Computed values

compound  space group  method  E_form [eV atom⁻¹]
SnLa2Ge2  P4/mbm  MS-PBEl  -0.9